DFT results

formula; space group; case; functional; remark; depth of the highest filled level below the vacuum level [eV]
Si (310) surface; Fd-3m, No. 227; 18.1 Å slab, relaxed in the 1×1 cell, a cut that shares one atomic plane's atoms between the two sides; DFT-r2SCAN; may be a surface state; 5.12